First-principles data

[r²SCAN+rVV10] β-Si3N4(0001) surface with 6.0 NH2/nm² and 6.0 NH/nm², reaction Ta-N-H* + BCl3 → Ta-N-BCl2* + HCl (next cycle's ligand exchange; following N-H* + TaCl5 → N-TaCl4* + HCl and then N-TaCl4* + NH3 → N-TaCl3(NH2)* + HCl and then N-TaCl3(NH2)* + NH3 → N-TaCl2(NH2)2* + HCl and then N-TaCl2(NH2)2* + NH3 → N-TaCl(NH2)3* + HCl and then N-TaCl(NH2)3* + NH3 → N-Ta(NH2)4* + HCl; the grafted Ta is bonded to one NH of the surface), 1.50 nm² surface cell (remark: not checked against measurements): energy of adsorption of the unreacted species (exothermic taken as negative) = -2.14 eV, reaction energy from separated reactants to separated products = -0.61 eV, ΔE_rxn (separated reactants → separated products, best site found) = -0.83 eV, reaction energy ΔE from non-interacting reactants to adsorbed products, desorption not included = -1.90 eV, desorption energy of the gas-phase product = 1.29 eV
[HSE06-D3(BJ)//r²SCAN+rVV10] α-cristobalite SiO2(101) with 4.9 single silanols per nm², reaction O-H* + Co(iPr-amd)2 → O-Co(iPr-amd)* + HiPr-amd (first ligand exchange; iPr-amd = N,N'-diisopropylacetamidinato), 1.63 nm² cell (remark: not checked against measurements; its electronic state is in doubt): precursor-state adsorption energy before reaction (negative = bound) = -1.03 eV
[r²SCAN+rVV10] 2×1-reconstructed Si(001), otherwise H-terminated, reaction Si2Cl6(g) → Si2Cl5* + Cl* (dissociative adsorption) at neighbouring atoms of two dimers in one row (bare Si and bare Si), surface cell area 2.36 nm² (remark: not checked against measurements): precursor-state adsorption energy before reaction (negative = bound) = -0.54 eV, energy of reaction, from isolated reactants to product = -2.74 eV
[r²SCAN+rVV10] H-terminated Ge(110) (one H per surface Ge atom), etch step (*Ge)(*GeH)GeF2 + H2O(g) → (*GeH)GeF2(OH) + *GeH (H2O breaking the Ge-Ge back bond; once the site has reacted with 1 HF), 1.36 nm² supercell (remark: not checked against measurements): adsorption energy of the pre-reaction complex (negative if exothermic) = -0.29 eV, ΔE_rxn from isolated reactants to product = -0.26 eV